Computed values

Ba2PdAu4Sn3 in P-4m2 by DFT-r2SCAN -> states at Fermi level with spin-orbit coupling 0.48 per eV per atom
Mg2InVN4 in Pmn21 by DFT-r2SCAN -> mean Bader basin volume (Mg) 5.3 Å³, mean Bader basin volume (In) 15.0 Å³, mean Bader basin volume (V) 7.8 Å³, mean Bader basin volume (N) 17.3 Å³
Ba2VS3F2 in Pnma by DFT-r2SCAN -> magnetic moment 0.12 μB/atom
NiInNbSe3 in P21/m by DFT-r2SCAN -> absorption of a small sphere in water (400 to 700 nm) 10 μm²/μm³, absorption of a small sphere in water (700 to 1350 nm) 3.4 μm²/μm³
La6As3SeS2 in C2/m by r2SCAN+rVV10 -> nearest neighbours (La–As) 3.00 Å, nearest neighbours (La–S) 3.01 Å, nearest neighbours (La–Se) 3.06 Å
C5H11NO in Fdd2 by r2SCAN+rVV10 -> electron density of states mass 3.5 m_e, effective density of conduction states at 300 K 1.7e+20 per cm³, distance to the next conduction band 0.00 eV, hole mass 3.4 m_e, hole density of states mass 3.2 m_e, effective density of valence states at 300 K 1.5e+20 per cm³
europium trifluoride in P-3m1 by DFT-r2SCAN -> nearest neighbours (Eu–F) 2.22 Å
La3Cu2Ag2 in C2/m by DFT-r2SCAN -> bulk modulus 57 GPa
FrAu in Cmcm by DFT-HSE06 -> calculated band gap with spin-orbit coupling 0.00 eV
Mg5Rh4Zn in P4/mmm by DFT-r2SCAN -> interband ε2 (0.5 eV) 77, interband ε2 (0.75 eV) 34, interband ε2 (1 eV) 25, interband ε2 (1.25 eV) 24, interband ε2 (1.5 eV) 20, interband ε2 (2 eV) 14
Y2MnGa6 in Fm-3m by DFT-r2SCAN -> elastic constant (C11) 183 GPa, elastic constant (C12) 32.8 GPa, elastic constant (C44) 30.8 GPa
CaLaPdGa in Amm2 by DFT-r2SCAN -> field gradient Vzz (Ca) 0.56 ×10²¹ V/m², field gradient's asymmetry (Ca) 0.09, quadrupole coupling size (Ca) 0.549 MHz, highest NQR line (Ca) 0.118 MHz, field gradient Vzz (La) 2.51 ×10²¹ V/m², field gradient's asymmetry (La) 0.02